First-principles data

r2SCAN gives NiPdAuZn (space group F-43m) a plasma frequency of 4.89 eV, an rms band velocity at the Fermi level of 4.97 ×10⁵ m/s and a ρ0λ product of 10.7 ×10⁻¹⁶ Ω m². r2SCAN gives La2Rh3Ga2 (space group Cmcm) a plasma frequency of 2.74 eV, an rms band velocity at the Fermi level of 3.57 ×10⁵ m/s, a ρ0λ product of 24.7 ×10⁻¹⁶ Ω m², a plasma frequency along the direction where it is lowest of 1.84 eV, a maximum plasma frequency of 3.16 eV and a ρ0λ along the best axis of 19.5 ×10⁻¹⁶ Ω m². r²SCAN+rVV10 gives Ba2N2I (space group C2/c) a plasma frequency of 1.18 eV, an rms band velocity at the Fermi level of 1.90 ×10⁵ m/s, a ρ0λ product of 90.3 ×10⁻¹⁶ Ω m², a plasma frequency along the direction where it is lowest of 0.19 eV, a maximum plasma frequency of 1.88 eV and a ρ0λ along the best axis of 39.3 ×10⁻¹⁶ Ω m². r2SCAN gives TiPd9Zn2 (space group P4/mmm) a plasma frequency of 4.20 eV, an rms band velocity at the Fermi level of 3.40 ×10⁵ m/s, a ρ0λ product of 11.2 ×10⁻¹⁶ Ω m², a plasma frequency along the direction where it is lowest of 2.98 eV, a maximum plasma frequency of 4.69 eV and a ρ0λ along the best axis of 9.45 ×10⁻¹⁶ Ω m².